First-principles data

## ordered MoS0.25Se1.75 (No. 156), neutral Mo vacancy defect (Vac_Mo) (site 4 of 4), 36-atom cell
r2SCAN+D3(BJ) results
mean outward shift of the defect site's first shell of neighbours: 0.000 Å
largest shift of a host atom: 0.022 Å

## CaZnCu4O6 (No. 25)
MACE-MPA-0 (machine-learned potential) results
transverse speed of sound in a polycrystal: 2.344 km/s
elastic Debye temperature: 345.0 K

## NaZnSb (P4/nmm), (100) surface, 8.8 Å film
PET-OMat-S (machine-learned potential) results
surface energy: 0.30 J/m²

## Cd3SeS2 (No. 44), (100) surface plane, 10.4 Å film
r2SCAN+D3(BJ) results
remark: doubtful: it includes the strain energy of another functional's geometry
surface energy: 0.54 J/m²

## WMo6 (No. 12)
PET-OMAD-S (machine-learned potential) results
formation energy: 0.00 eV per atom

## TiCuAl3 (P3m1)
EAM (force field) results
volume: 17.6 Å³ per atom

## ordered Hf0.75Zr0.25O2 (No. 111)
r2SCAN meta-GGA results
lattice constant a: 5.067 Å
lattice constant c: 5.209 Å

## ScInAl2O6 (R3)
DFT-LDA results
formation energy: -3.17 eV per atom

## Al3PAs2 (No. 44), neutral Al vacancy defect (Vac_Al) (next to 2 As and 2 P), 30-atom cell, from the pure elements
r2SCAN+rVV10 results
remark: doubtful: it includes the strain energy of another functional's geometry
formation energy: 5.34 eV

## FeRu (No. 123), (110) surface plane, 5.4 Å film
DFT (PBEsol) results
remark: doubtful
density of states within about 0.2 eV of the Fermi level: 2.097 states/eV per atom

## ordered InP0.5As0.5 (No. 160)
PET-OMAD-S (machine-learned potential) results
volume: 26.8 Å³ per atom

## Ti2TaWN2 (No. 99)
DFT (PBEsol) results
density of states within about 0.4 eV of the Fermi level: 0.768 states/eV per atom

## MgCdZnO3 (No. 4), neutral Mg vacancy defect (Vac_Mg), 24-atom cell, from the pure elements
SevenNet-0 (machine-learned potential) results
formation energy: 7.68 eV

## GaGeTe (No. 166), 2D slab, 2 layers
r2SCAN+D3(BJ) results
computed smallest direct gap: 0.833 eV

## MgTaNbO6 (No. 113)
r2SCAN meta-GGA results
lattice constant a: 4.726 Å
lattice constant c: 9.187 Å

## SnPtSe2S2, sheet
DFT (PBE) results
ionization energy: 5.41 eV

## ordered In0.5Ga0.5As (No. 156), (11-20) surface plane, 4.1 Å film
PET-OMat-S+D3(BJ) (machine-learned potential) results
surface energy: 0.56 J/m²

## rhombohedral AgSbTe2
DFT (PBE) results
density of states within about 0.2 eV of the Fermi level: 0.263 states/eV per atom
mean Fermi velocity: 7.045 10⁵ m/s

## GaAs, (110) film, about 10 Å thick, with N for the outermost As
DFT-LDA results
work function: 5.08 eV

## WP (P-6m2), (11-20) surface, 6.4 Å film
DFT (PBEsol) results
work function: 4.68 eV

## ordered SrSe0.25S0.75 (No. 221)
DFT (PBEsol) results
formation energy: -2.15 eV per atom

## SiO2, (0001)-oriented film, about 9 Å thick
DFT (PBEsol) results
lattice constant a: 4.958 Å
lattice constant b: 8.588 Å
mean distance to the nearest neighbour: 1.593 Å
height between the outermost atoms: 8.154 Å

## TiVSi2 (Pmm2)
PET-OMat-S (machine-learned potential) results
volume: 14.1 Å³ per atom

## Fe3Co2Ni (No. 123)
r2SCAN meta-GGA results
density of states within about 0.4 eV of the Fermi level: 0.742 states/eV per atom
spin polarisation near the Fermi level: -64.07 %
largest spin moment on one atom: 2.997 μB